Compound; System; Functional; Remark; IIR per cell (E ⊥ surface) [km/mol]
α-cristobalite SiO₂(101) with a single-silanol density of 4.9 nm⁻²; band of the bend of OH bonded to Si (2 modes per cell) at the reacting site after the step Hf-O-H* + GaMe3 → Hf-O-GaMe2* + CH4 (earlier: HfCl4 binds at O-H and loses Cl as HCl, then H2O replaces the grafted group's Cl with OH, releasing HCl (three times)), A_cell = 1.6 nm²; GGA-PBEsol; "not checked against measurements; the product may have lower forms"; 100